Computed values

crystal, symmetry, case, functional, remark, electron affinity [eV], lab value
GeS2(0 1 0) slab, "Fdd2, orthorhombic", 9.4 Å thick film, DFT (r2SCAN), -, 4.6, -
BaSnS3(0 0 1) slab, "Pnma, orthorhombic", 21.8 Å thick film, hybrid DFT (HSE06), -, 3.5, -
RbScTe2(11-20) slab, "P63/mmc, hexagonal", 6.4 Å thick film, DFT (r2SCAN), -, 3.1, -
Yb2OS2(0 1 0) slab, "P21/c, monoclinic", 10.0 Å thick film, DFT-PBEsol, 4f levels left out, 3.5, -
AgGaTe2(0 1 0) slab, "P21/c, monoclinic", 12.2 Å thick film, DFT (r2SCAN), -, 3.9, -
LaInO3, P63/mmc, "(10-10) surface, 13.2 Å film", DFT-PBEsol, -, 3.4, -
Ti2Se3(0 1 0) slab, "P21/m, monoclinic", 7.0 Å thick film, DFT (LDA), -, 5.0, -
CsBr3(0 1 0) slab, "Pnma, orthorhombic", 13.1 Å thick film, DFT-PBEsol, -, 3.8, -
Sn2PtS4Se2, -, "neutral V_Se center (next to 1 Pt and 2 Sn) in a sheet, 27-atom host supercell", r²SCAN+SOC, doubtful, 4.9, -
LaAgO(1 0 0) slab, "P4/nmm, tetragonal", 8.0 Å thick film, DFT (r2SCAN), -, 2.4, -
Sn2SSe3, "Pmn21, orthorhombic", "nanosheet, 2L", MGGAC, doubtful, 5.1, -
Ba2HgAsSb(0 1 0) slab, "P21/m, monoclinic", 14.1 Å thick film, HSE12s, -, 2.9, -
InZnVF6(11-20) slab, "P312, trigonal", 10.7 Å thick film, PBEsol+U, -, 4.1, -
Sc2MoO6(0 0 1) slab, "P42/mnm, tetragonal", 9.3 Å thick film, DFT (r2SCAN), -, 2.7, -
NaIBr3, P-1, "(100) surface, 11.1 Å film", WC, -, 4.8, -
Y2Sc2CSn2(0 0 1) slab, "I4/mmm, tetragonal", 15.5 Å thick film, DFT (r2SCAN), -, 3.2, -
tetragonal BaMoO4(0 0 1) slab, -, 9.5 Å thick film, DFT (r2SCAN), -, 2.8, -
SnS2, I-42d, "(110) surface, 8.1 Å film", hybrid DFT (HSE06), -, 4.5, SnS2 (P-3m1): electron affinity = 4.24 eV
GaAl3AsSb3, P3m1, "(11-20) surface, 4.3 Å film", DFT-PBEsol, -, 3.8, -
LaPTe(0 1 0) slab, "Pnma, orthorhombic", 4.0 Å thick film, hybrid DFT (HSE06), -, 4.4, -
Ba2AuN(11-20) slab, "R3m, rhombohedral", 7.9 Å thick film, HISS, -, 1.5, -
Mg6S5Se(0 1 0) slab, "C2/m, monoclinic", 5.5 Å thick film, r²SCAN+D3(BJ), -, 3.6, -
Na2Li2CaBi2, R-3m, "(11-20) surface, 4.9 Å film", DFT (r2SCAN), -, 2.6, -
AuNbS3, "P21/m, monoclinic", "nanosheet, 1-layer-thick film", TASK, -, 5.2, -
InGa4PSb4(11-20) slab, "R3m, rhombohedral", 6.4 Å thick film, hybrid DFT (HSE06), -, 4.4, -
BeCN2(1 0 0) slab, "I-4m2, tetragonal", 14.8 Å thick film, DFT-PBEsol, -, 2.4, -
Ge9C(11-20) slab, "R3m, rhombohedral", 3.9 Å thick film, DFT (LDA), -, 4.3, -
K2CdSnS4(1 0 0) slab, "C2, monoclinic", 7.1 Å thick film, DFT (r2SCAN), -, 3.6, -
GaAlAsSb, Pmc21, "(010) surface, 21.6 Å film", DFT-PBEsol, -, 4.4, -
MnCoTe2, "P-4m2, tetragonal", "nanosheet, 2L", hybrid DFT (HSE06), doubtful, 4.6, -
AlB2N3, P63/mcm, "sheet, 3 layers", hybrid DFT (HSE06), -, 1.5, -
AgCuIn2Te4, I-42m, "(100) surface, 15.8 Å film", DFT-PBEsol, -, 4.9, -